Computed values

[LDA] BiSbTe3 [R3m]: C44 = 36.53 GPa
[MACE-MPA-0 (machine-learned potential)] SrPbHf2O6 [P4/mmm]: C44 = 74.90 GPa, Poisson's ratio (Voigt–Reuss–Hill average) = 0.272, polycrystalline longitudinal sound velocity = 5.759 km s⁻¹, polycrystalline shear wave velocity = 3.221 km s⁻¹, θ_D from the mean sound velocity = 440.1 K
[LDA] In2GaPSb2 [P3m1] (remark: doubtful): C44 = 25.41 GPa, Poisson's ratio (Voigt–Reuss–Hill average) = 0.283, H_V (empirical estimate) = 4.231 GPa, polycrystalline longitudinal sound velocity = 4.095 km s⁻¹, polycrystalline shear wave velocity = 2.252 km s⁻¹, θ_D from the mean sound velocity = 243.9 K
[PET-OMAD-S (machine-learned potential)] GaAlSb2 [P-4m2]: C44 = 36.34 GPa, Poisson's ratio (Voigt–Reuss–Hill average) = 0.257, H_V (empirical estimate) = 4.190 GPa, polycrystalline longitudinal sound velocity = 4.162 km s⁻¹, polycrystalline shear wave velocity = 2.380 km s⁻¹, θ_D from the mean sound velocity = 256.8 K [expt.: Al0.5Ga0.5Sb (alloy, F-43m): Knoop hardness 335 kgf/mm² (polycrystal)]
[MEAM (force field)] Fe2Co7Ni [P3m1]: C44 = 74.96 GPa, Poisson's ratio (Voigt–Reuss–Hill average) = 0.321, polycrystalline longitudinal sound velocity = 6.029 km s⁻¹, polycrystalline shear wave velocity = 3.097 km s⁻¹, θ_D from the mean sound velocity = 461.8 K
[SevenNet-l3i5 (machine-learned potential)] Ba2RuTaO6 [P4/mmm]: C44 = 73.31 GPa, Poisson's ratio (Voigt–Reuss–Hill average) = 0.298, polycrystalline longitudinal sound velocity = 5.770 km s⁻¹, polycrystalline shear wave velocity = 3.097 km s⁻¹, θ_D from the mean sound velocity = 429.2 K
[PBE] InAlPSb [P3m1] (remark: doubtful): C44 = 22.11 GPa, Poisson's ratio (Voigt–Reuss–Hill average) = 0.274, H_V (empirical estimate) = 4.192 GPa, polycrystalline longitudinal sound velocity = 4.548 km s⁻¹, polycrystalline shear wave velocity = 2.539 km s⁻¹, θ_D from the mean sound velocity = 275.9 K
[MACE-MPA-0 (machine-learned potential)] Y3TiO6 [P-62m]: C44 = 24.41 GPa, Poisson's ratio (Voigt–Reuss–Hill average) = 0.370, polycrystalline longitudinal sound velocity = 5.555 km s⁻¹, polycrystalline shear wave velocity = 2.520 km s⁻¹, θ_D from the mean sound velocity = 325.1 K
[PET-OMat-S (machine-learned potential)] Zn3SSeTe [P3m1]: C44 = 21.86 GPa, Poisson's ratio (Voigt–Reuss–Hill average) = 0.290, polycrystalline longitudinal sound velocity = 4.199 km s⁻¹, polycrystalline shear wave velocity = 2.283 km s⁻¹, θ_D from the mean sound velocity = 261.4 K
[SevenNet-0 (machine-learned potential)] TiTaO4 [I-4m2]: C44 = 31.15 GPa, Poisson's ratio (Voigt–Reuss–Hill average) = 0.387, polycrystalline longitudinal sound velocity = 5.481 km s⁻¹, polycrystalline shear wave velocity = 2.350 km s⁻¹, θ_D from the mean sound velocity = 339.6 K
[rigid-ion Morse (force field)] stishovite (SiO2) [P42/mnm]: C44 = 129.3 GPa [expt.: C44 252 GPa (stishovite (rutile structure), 298 K)]
[PBE] YScN2 [I41/amd]: C44 = 107.2 GPa, Poisson's ratio (Voigt–Reuss–Hill average) = 0.222, polycrystalline longitudinal sound velocity = 8.091 km s⁻¹, polycrystalline shear wave velocity = 4.836 km s⁻¹, θ_D from the mean sound velocity = 674.5 K